Cl-substituted 4H-SiC(0001):OH (initially one OH per top-layer Si, 6.1 OH nm⁻² replaced), reaction OH(surface) + 1/2 Cl2(g) → Cl(surface) + 1/2 O2(g) + 1/2 H2(g), 0.98 nm² cell by RPBE//r²SCAN+rVV10 (remark: r2SCAN+rVV10 missed its lab check on metals; on the hexagonally stacked one of this polytype's two terraces; the starting surface has a lower form) → mean reaction energy (from zero up to this coverage) 2.02 eV
InGaZnO$_4$ quenched into the amorphous state at 270 K ps⁻¹, O atom (bonded to 1 In, 1 Ga and 2 Zn at 1.85 to 2.41 Å), defect-free, quenched sample 8 by LAK on r²SCAN geometries (remark: such values missed their lab check; a learned potential made the glass) → quadrupole coupling C_Q of ¹⁷O -2.32 MHz
gas-phase atomization of BiBr to Bi + Br by PBE0-D3(BJ)//ωB97X-D3(BJ) (remark: not checked against measurements) → bond dissociation energy at 0 K 2.73 eV
bixbyite In2O3 (space group Ia-3), interstitial H next to interstitial O, charge +1, C1 symmetry, local vibrational mode: the 3rd highest of 4, a bend or wag of H across its bond to O by HSE06 at r²SCAN's lattice → harmonic wavenumber (80-site cell, one k-point) 1044 cm-1
quartz (SiO$_2$) (space group P3$_2$21), pair made of Mg incorporated on the Si sublattice and an O vacancy (MgSi–VO), charge -1, spin 1/2, about C1 symmetry, nucleus: Mg with 3 O at 1.82 to 1.85 Å, part of the defect, 3.22 Å from the atom with the most spin by HSE06 (remark: the isotropic part lacks core polarization) → principal ²⁵Mg hyperfine value (smallest in size) -1.99 MHz, principal ²⁵Mg hyperfine value (middle in size) -1.99 MHz, principal ²⁵Mg hyperfine value (largest in size) -4.36 MHz
iron-doped HfO$_2$ in the polar Pca2_1 phase, Fe on 12.5% of cation sites with compensating V_O on 3.12% of O sites, stress-free, one quasi-random Hf28Fe4O62 cell, uniform polarization reversal through the tetragonal structure by LDA (remark: the same calculation in r2SCAN+rVV10 missed its lab check; real films switch at far lower fields) → intrinsic coercive field from the path's steepest slope (forward) 14.9 MV/cm, intrinsic coercive field from the path's steepest slope (backward) 6.4 MV/cm
monoclinic (P21/c) HfO2 with Ba on 3.12% of the cation sites and compensating vacancies on 1.56% of the O sites, clamped to the polar phase's (001) plane at 0% biaxial strain, in its own lowest orientation, one quasi-random Hf31BaO63 cell by LDA (remark: not checked against measurements) → theoretical band gap (counting any defect levels) 3.97 eV
Ga-substituted wurtzite AlN (66.7% cation-site substitution), stress-free, one quasi-random Ga32Al16N48 cell, uniform polarization reversal through the layered hexagonal structure by r²SCAN+rVV10 (remark: not checked against measurements) → switching barrier 434.1 meV per formula unit, energy of the reversed state relative to the start, with the dopants left in place 0.0 meV per formula unit
P6₃mc phase of ZnO with 2.08% of its zinc atoms replaced by indium (8.8×10²⁰ cm⁻³), periodic array of neutral dopants, at the undoped r2SCAN lattice, no spin-orbit coupling by HSE06 on r²SCAN geometries (remark: this method missed its lab check) → Fermi level above the valence band edge 3.333 eV, rise of the absorption edge 0.943 eV, optical effective mass of the electrons 0.416 m_e, unscreened plasma energy 1.71 eV
Pd5Ga3 (space group Pbam), r2SCAN structure, axes c < a < b by r2SCAN → ballistic conductance per area (across the (111) plane) 0.450 ×10¹⁵ S/m²
gas-phase silylation Ir(MeCp)(cod) + SiH4 → Ir(SiH3)(cod) + MeCpH, MeCpH: 1-methylcyclopentadiene, cod: 1,5-cyclooctadiene by PW6B95-D3(BJ)//ωB97X-D3(BJ) (remark: not checked against measurements) → transition-state enthalpy at 298 K (relative to the separated reactants, singlet path, step 1 of 2) 95.0 kJ/mol
polar orthorhombic (Pca21) ZrO2 with Si on 6.25% of the cation sites, (111) film at 0% biaxial strain, one quasi-random Zr30Si2O64 cell, uniform polarization reversal with the polar and spacer layers swapping roles by r2SCAN (remark: the same calculation in r2SCAN+rVV10 missed its lab check; real films switch at far lower fields) → intrinsic coercive field from the path's steepest slope (forward) 16.5 MV/cm, intrinsic coercive field from the path's steepest slope (backward) 15.5 MV/cm
single Sr adatom on free-standing graphene with a divacancy whose reconstruction gives three five-membered and three seven-membered rings, where it lands, in a periodic sheet of 70 atoms by r²SCAN+rVV10 → work function (on the atom's side) 2.64 eV
trigonal BaSi$_2$ (space group P$\bar{3}$m1), r2SCAN structure by LAK + Boltzmann transport with a constant relaxation time (remark: the same calculation in r2SCAN missed its lab check on Hall coefficients for a constant mean free path) → ordinary weak-field Hall coefficient at 295 K (negative if electron-like) (field along a) -7.36 ×10⁻¹⁰ m³/C, ordinary weak-field Hall coefficient at 295 K (negative if electron-like) (field along c) -9.59 ×10⁻¹⁰ m³/C, ordinary weak-field Hall coefficient at 295 K (negative if electron-like) (averaged over directions) -8.10 ×10⁻¹⁰ m³/C
pristine Si$_{0.5}$Ge$_{0.5}$(100) with tilted dimers in a p(2×2) arrangement, reaction PH2(tBu) → PH(tBu)* + H* (PH2(tBu) = (tert-butyl)phosphine), 1.22 nm² cell by r²SCAN+rVV10 (remark: one random arrangement of the alloy) → length of the new P-Si bond in the product 2.26 Å, length of the new H-Ge bond in the product 1.54 Å
tetragonal (P42/nmc) Hf0.5Zr0.5O2 with Sc on 12.5% of the cation sites and Ta on 12.5% of the cation sites, stress-free, one quasi-random Hf12Zr12Sc4Ta4O64 cell by r²SCAN+rVV10 → density 8.089 g/cm³, effective polar phonon frequency 191 cm-1
the aqueous reaction HCl + SiF3(NHSiH3) → SiF3Cl + SiH3(NH2), undissociated molecules at 1 mol/L in pure water, no explicit solvent by r²SCAN-D4/SMD//B3LYP-D4 (remark: checked against only a few measurements) → Gibbs energy of reaction at 25 °C -2.5 kJ/mol
N vacancy with added 2 H near the interface of SiO2 on GaN(1-100), 0.5 Å into the GaN from interface 1 by r2SCAN (remark: one site in one model; shallow levels aren't counted; the passivant doesn't stay bonded at the defect; the defect moves or rebonds away from this site; includes a wider rearrangement of the stack) → stable charge with the Fermi level at the VBM of GaN 3 e
an O vacancy with added S near the interface of amorphous Al2O3 on amorphous InGaZn4O7, 0.1 Å into the amorphous Al2O3 from interface 1 by TASK (remark: one site in one model; one charge is only metastable; the glass itself may hold the carrier; the defect moves or rebonds away from this site; its depth differs with its charge; the same calculation in HSE06 missed its lab check) → transition level above valence band of amorphous InGaZn4O7 (+4/+3) -0.11 eV, transition level above valence band of amorphous InGaZn4O7 (+4/+2) -0.35 eV, transition level above valence band of amorphous InGaZn4O7 (+3/+2) -0.60 eV
gas-phase ligand exchange NiCp2 + Al(CH3)3 → Ni(CH3)Cp + Al(CH3)2Cp by transition-state theory with Eckart tunneling on ωB97M-V//ωB97X-D3(BJ) (remark: not checked against measurements; one step's saddle wasn't found in DFT) → log10 of the reaction probability per collision (100 °C, high-pressure limit) -13.2, log10 of the reaction probability per collision (200 °C, high-pressure limit) -10.1, log10 of the reaction probability per collision (300 °C, high-pressure limit) -8.7, log10 of the reaction probability per collision (400 °C, high-pressure limit) -8.1
amorphous Al$_2$O$_3$ surface bearing 7.2 OH groups per nm², reaction [C6H6N]* + Mo(NtBu)2(NMe2)2 → NMe2* + [C6H6N]Mo(NtBu)2(NMe2) (Mo(NtBu)2(NMe2)2 = bis(tert-butylimido)bis(dimethylamido)molybdenum) at a full inhibitor layer of aniline (bound by aniline + OH* → C6H6N* + H2O; 4.5 per nm²), 1.11 nm² cell, gas at 10 Pa by transition-state theory on ωB97M-V//r²SCAN+rVV10 (remark: not checked against measurements; a higher saddle may lie on the way; a surface atom is drawn up, over an unknown barrier; an inhibitor lifts off the surface, over an unknown barrier; crowded by its periodic images; from a constrained structure, not a true saddle; includes a rearrangement of the surface; one patch of a glass that a learned potential made; the slab has a lower form; the top may be a constrained point on the way into the layer; with estimated vibrations) → Arrhenius activation energy of the reaction from the adsorbed state (250 °C) 3.51 eV, log10 of the rate constant of the reaction from the adsorbed state in s⁻¹ (250 °C) -23.7
bare Si(100), with buckled dimers (p(2×2)), surface Si atom (bonded to 3 Si, and to Cl of the adsorbate; 0.3 Å below the adsorbate-free surface's top heavy atom) beside reacted BCl3 (split into BCl2 (on Si) and Cl (on Si)), coverage 0.85 per nm² by r²SCAN+rVV10 (remark: other products may be lower) → shortest bond length Si-Si 2.36 Å, longest bond length Si-Si 2.42 Å, bond length Si-Cl (to the adsorbate) 2.08 Å
CuAl$_2$ (space group I4/mcm), random distribution of interstitial hydrogen, 11.9 per 100 lattice sites by LDA on PBEsol geometries → density of states at the Fermi level 0.25 states/(eV atom)
Cu3Au-type Pt$_3$In, r2SCAN structure by r²SCAN + Boltzmann transport with a constant mean free path (remark: this method missed its lab check) → ordinary weak-field Hall coefficient at 295 K (negative if electron-like) 2.48 ×10⁻¹⁰ m³/C
HfO$_2$:Nb,N (P21/c monoclinic) with 6.25% cation-site Nb and 3.12% anion-site N, stress-free, one quasi-random Hf30Nb2O62N2 cell by LDA (remark: not checked against measurements) → mean optical permittivity 5.22
the reaction Al(CH3)Cl2* → AlCl2* + CH3* on Al-terminated Al3Ti(110) by harmonic transition-state theory on r²SCAN+rVV10//rev-vdW-DF2 (remark: the same calculation in rev-vdW-DF2 missed its lab check on barriers) → log10 of the forward rate constant in s⁻¹ (200 °C) 8.6, log10 of the forward rate constant in s⁻¹ (300 °C) 9.2, log10 of the forward rate constant in s⁻¹ (400 °C) 9.7, log10 of the backward rate constant in s⁻¹ (300 °C, per site at unit coverages) 12.2, log10 of the reaction probability per collision from the gas (300 °C) 0.0
splitting of surface-bound N$_2$H$_4$ into surface-bound NH$_2$NH and one hydrogen adatom on iridium (111) precovered with methylcyclopentadienyl at an areal density of 1.2 nm⁻², 1.61 nm² cell by r²SCAN+rVV10//rev-vdW-DF2 (remark: the same calculation in rev-vdW-DF2 missed its lab check on clean surfaces' barriers; the clean surface's cell may differ in width) → energy of the transition state less that on the clean surface, both relative to the gas 0.33 eV
amorphous Ta$_2$O$_5$ surface bearing 4.7 OH groups per nm², reaction HfCp(NMe2)3 → Hf(C5H5)(NMe2)2* + NMe2* (HfCp(NMe2)3 = (cyclopentadienyl)tris(dimethylamido)hafnium), 1.27 nm² cell, gas at 10 Pa by transition-state theory on HSE06-D3(BJ)//r²SCAN+rVV10 (remark: r2SCAN+rVV10 missed its lab check on sticking probabilities; one patch of a glass that a learned potential made; the product can fall back, so it assumes a further step that takes 1 s; the slab has a lower form; with estimated vibrations) → log10 of the net rate per site in s⁻¹, ignoring competing reactions (150 °C) 1.1, log10 of the net rate per site in s⁻¹, ignoring competing reactions (250 °C) 0.8, log10 of the net rate per site in s⁻¹, ignoring competing reactions (350 °C) -1.5, log10 of the net rate per site in s⁻¹, ignoring competing reactions (450 °C) -3.8
Al(Me-amd)(CH$_3$)(ads) → Al(CH$_3$)(ads) + Me-amd(ads) on RhAl(110) (Al/Rh-terminated), Me-amd: N,N'-dimethylacetamidinate by RPBE//rev-vdW-DF2 → activation barrier from the adsorbed reactant 0.55 eV
H-terminated Ge(001)-(2×1) except at the reaction site, reaction SiH2Cl* + H* → SiH2* + HCl(g) (elimination from an adsorbed fragment; the group's Cl leaves with the other site's H) at neighbouring atoms of two dimers in one row (Ge-SiH2Cl and Ge-H), 2.56 nm² cell by rev-vdW-DF2//r²SCAN+rVV10 (remark: not checked against measurements; the path's product lies well above the lowest) → reaction energy (to the separated products) 2.53 eV, reaction energy (to the adsorbed products, before desorption) 2.21 eV, desorption energy of the gaseous product 0.32 eV
gas-phase dissociative ionization e⁻ + InMe(nBu) → InMe⁺ + nBu + 2 e⁻ by CCSD(T)//ωB97X-D3(BJ) (remark: not checked against measurements) → thermochemical threshold energy at 0 K 8.32 eV
SiH$_2$OC(CH$_3$)(CHC(CH$_3$)(O))* → SiHOC(CH$_3$)(CHC(CH$_3$)(O))* + H* on Co(0001) by rev-vdW-DF2 (remark: this method missed its lab check; the barrier may be far too high, as the path may not begin at the reactant's lowest pose) → activation barrier from the adsorbed reactant 0.33 eV